Calculated properties

DFT-r2SCAN gives Zr4CoPd (space group I422) a largest site-resolved magnetic moment of 0.97 Bohr magnetons, a Js of 0.00 T, a magnitude of the spin polarisation of the Fermi-level density of states of 0.00 % and a ferromagnetic stabilization energy relative to the lowest competing magnetic order of -18 meV per magnetic atom.